{"compound": "In3N2P", "space_group": "Imm2", "system": "(100) slab, 5.6 Å film", "method": "HSE06 hybrid DFT", "conduction band minimum below the vacuum level [eV]": 4.16}
{"compound": "AlGaS3", "space_group": "Pnma", "system": "(010) slab, 3.6 Å film", "method": "DFT (PBEsol)", "conduction band minimum below the vacuum level [eV]": 4.00}
{"compound": "BiTeCl", "space_group": "P63mc", "system": "sheet, 1 layer", "method": "DFT-LDA", "remark": "doubtful", "conduction band minimum below the vacuum level [eV]": 4.29}
{"compound": "Li2KAsBr6", "space_group": "R-3", "system": "(11-20) slab, 10.0 Å film", "method": "r2SCAN meta-GGA", "conduction band minimum below the vacuum level [eV]": 4.11}
{"compound": "Bi2CuCs5", "space_group": "R-3m", "system": "(11-20) slab, 12.9 Å film", "method": "r2SCAN meta-GGA", "conduction band minimum below the vacuum level [eV]": 1.55}
{"compound": "alpha-cristobalite GeO2", "space_group": "P41212", "system": "(101) surface, 8.2 Å film", "method": "HISS", "conduction band minimum below the vacuum level [eV]": 4.25}
{"compound": "BeNaP", "space_group": "P4/nmm", "system": "(100) slab, 7.5 Å film", "method": "HSE06 hybrid DFT", "conduction band minimum below the vacuum level [eV]": 2.16}
{"compound": "CdPSe2S", "space_group": "C2/m", "system": "two-dimensional (2D) nanosheet, 1 layer", "method": "rVV10", "conduction band minimum below the vacuum level [eV]": 4.51}
{"compound": "TiCaF6", "space_group": "Fm-3m", "system": "(110) slab, 11.6 Å film", "method": "r2SCAN meta-GGA", "conduction band minimum below the vacuum level [eV]": 4.91}
{"compound": "LaO2", "space_group": "C2/m", "system": "(010) slab, 8.2 Å film", "method": "DFT-LDA", "conduction band minimum below the vacuum level [eV]": 1.26}
{"compound": "Tl2Cu2HfS4", "space_group": "C2/m", "system": "(010) surface, 3.7 Å film", "method": "DFT (PBEsol)", "conduction band minimum below the vacuum level [eV]": 4.35}
{"compound": "Ir2TaYSb2", "space_group": "Pmn2_1", "system": "(010) slab, 9.0 Å film", "method": "r2SCAN meta-GGA", "conduction band minimum below the vacuum level [eV]": 3.31}
{"compound": "RbCl2", "space_group": "I4/mmm", "system": "(100) slab, 4.5 Å film", "method": "DFT (PBEsol)", "conduction band minimum below the vacuum level [eV]": 3.84}
{"compound": "AsO2", "system": "oxygen-site selenium (site 1 of 3) in a sheet, 1 in 16", "method": "HSEsol", "remark": "doubtful", "conduction band minimum below the vacuum level [eV]": 3.87}
{"compound": "In3NAsSb", "space_group": "Cm", "system": "(010) surface, 6.1 Å film", "method": "r2SCAN+SOC", "conduction band minimum below the vacuum level [eV]": 4.25}
{"compound": "Te", "space_group": "P2_12_12_1", "system": "(010) slab, 8.5 Å film", "method": "WC", "conduction band minimum below the vacuum level [eV]": 4.31, "measured": "Te (hexagonal, P3121): electron affinity = 4.44 eV"}
{"compound": "Al2BP3", "space_group": "Imm2", "system": "(100) slab, 5.4 Å film", "method": "mTASK", "conduction band minimum below the vacuum level [eV]": 4.66}
{"compound": "BiKO2", "space_group": "C2/c", "system": "(100) slab, 6.4 Å film", "method": "HSE06 hybrid DFT", "conduction band minimum below the vacuum level [eV]": 2.17}
{"compound": "HfS", "space_group": "I41md", "system": "(110) surface, 8.3 Å film", "method": "HISS", "conduction band minimum below the vacuum level [eV]": 2.56}
{"compound": "Pb3S2Se", "space_group": "Immm", "system": "(001) slab, 12.7 Å film", "method": "HSE06 hybrid DFT", "conduction band minimum below the vacuum level [eV]": 3.15}
{"compound": "HgAsP", "space_group": "R3m", "system": "(11-20) slab, 8.7 Å film", "method": "HSE06 hybrid DFT", "conduction band minimum below the vacuum level [eV]": 4.41}
{"compound": "CaSrSi", "space_group": "F-43m", "system": "(110) slab, 12.9 Å film", "method": "HSE06 hybrid DFT", "conduction band minimum below the vacuum level [eV]": 2.67}
{"compound": "ScBr3", "system": "two-dimensional (2D) nanosheet", "method": "DFT-LDA", "conduction band minimum below the vacuum level [eV]": 4.39}
{"compound": "CoAgF4", "space_group": "Cmmm", "system": "(010) slab, 7.2 Å film", "method": "r2SCAN+rVV10", "remark": "not the ground state", "conduction band minimum below the vacuum level [eV]": 6.87}
{"compound": "BiLuO4", "space_group": "P2/c", "system": "(001) slab, 10.8 Å film", "method": "HISS", "conduction band minimum below the vacuum level [eV]": 6.02}
{"compound": "ordered MoS0.5Se0.5Te", "space_group": "Cm", "system": "two-dimensional (2D) nanosheet, 4 layers", "method": "HSE06+D3", "remark": "doubtful", "conduction band minimum below the vacuum level [eV]": 4.25}
{"compound": "MgCN2", "space_group": "R-3m", "system": "(11-20) slab, 6.5 Å film", "method": "DFT-LDA", "conduction band minimum below the vacuum level [eV]": 2.38}
{"compound": "Cu2HgGeS3Se", "space_group": "Cm", "system": "(010) surface, 11.7 Å film", "method": "r2SCAN meta-GGA", "conduction band minimum below the vacuum level [eV]": 4.88}
{"compound": "ordered CaS0.8Se0.2", "space_group": "C2/m", "system": "(100) slab, 11.6 Å film", "method": "HSE06 hybrid DFT", "conduction band minimum below the vacuum level [eV]": 2.56}
{"compound": "CdCaBaPAs", "space_group": "Cmc2_1", "system": "(100) slab, 4.4 Å film", "method": "DFT (PBEsol)", "conduction band minimum below the vacuum level [eV]": 1.78}
{"compound": "Cs2PoCl2Br4", "space_group": "I4/mmm", "system": "(101) slab, 18.8 Å film", "method": "SCAN+rVV10", "conduction band minimum below the vacuum level [eV]": 3.60}
{"compound": "Hg2BeTe3", "space_group": "Cmc2_1", "system": "(100) slab, 13.1 Å film", "method": "GAM", "conduction band minimum below the vacuum level [eV]": 3.77}